- cubic AlMgRhZr (F-43m), at 600 K: DFT-r2SCAN κL 3.7 W/m-K, kL (no isotope scattering) 3.7 W/m-K, polycrystalline lattice thermal conductivity (100 nm grain size) 3.0 W/m-K, lattice thermal diffusivity 1.5 mm²/s, heat capacity at constant volume (Cv) 2.43 MJ/(m³ K), heat-capacity-weighted anharmonic phonon linewidth as a percentage of frequency 2.3
- triclinic calcium triphosphide (P-1): r2SCAN+SOC (remark: The undoped crystal's own electrons and holes change the coefficient by 10 μV/K or more up to 10¹⁹ per cm³ at 300 K, up to 10²⁰ at 600 K and up to 10²⁰ at 900 K, and the second set's often at heavier doping and lower temperature too. Those values, of which some even have their sign reversed, hang on the gap, and on giving electrons and holes the same relaxation time. r2SCAN usually makes a gap too narrow. HSE06 gives these bands a gap of 0.33 eV) intrinsic thermopower at 300 K with a scattering rate proportional to the density of states -92 μV/K, intrinsic thermopower at 600 K with a scattering rate proportional to the density of states -81 μV/K, intrinsic thermopower at 900 K with a scattering rate proportional to the density of states -78 μV/K